ordered ZnAs₁.₂₅P₀.₇₅ (space group P1, No. 1) / GW (G0W0@r2SCAN) / calculated bandgap 1.94 eV
V₂AgGa (space group P2₁/m, No. 11) / GGA-PBEsol / bulk elastic modulus 147 GPa
Co2N, (100) film, about 8 Å thick, with Ir for the outermost Co / GGA-PBEsol / mean density of states in a window of roughly ±0.2 eV centred on E_F 0.897 states/eV per atom
CsCo₂S₂ (100) surface (space group I4/mmm, No. 139), 7.4 Å film / DFT-LDA / E_vac − E_F 3.53 eV
MgAuZn₂ (100) surface (space group I4̄m2, No. 119), 6.1 Å film / r2SCAN+SOC (remark: doubtful) / mean density of states in a window of roughly ±0.2 eV centred on E_F 0.377 states/eV per atom
TiAuAl (110) surface (space group I4mm, No. 107), 6.2 Å film / GGA-PBEsol / surface energy σ 1.65 J m-2
RhPt₃ (110) surface (space group P4/mmm, No. 123), 3.9 Å film / GGA-PBEsol / E_vac − E_F 5.75 eV
La2Cu2AlGa5 (space group Amm2) / r²SCAN / mean density of states in a window of roughly ±0.4 eV centred on E_F 0.319 states/eV per atom / Voigt–Reuss–Hill shear modulus 51.58 GPa / Hill-averaged Young's modulus 128.8 GPa / mixing energy relative to LaCuGa₃ and LaCuAl₃ in the I4mm structure 14.49 meV/atom / Poisson's ratio (Voigt–Reuss–Hill average) 0.248 / aggregate compressional wave velocity V_P 4.772 km/s